First-principles data

A surface Zn atom (bonded to 3 O, and to O of the adsorbate; 1.4 Å below the adsorbate-free surface's top heavy atom; one of 2 alike) beside the adsorbed product of the step OH* + HCOOH → O2CH* + H2O on hydroxylated (0001) surface of wurtzite ZnO with 5.6 bridging OH groups per nm² (coverage 0.92 per nm²) was studied in r²SCAN+rVV10 (remark: the slab has an unscreened polarization field; the product may have lower forms), where its shortest bond length Zn-O equals 1.93 Å, its longest bond length Zn-O equals 1.95 Å and its bond length Zn-O (to the adsorbate) equals 2.02 Å.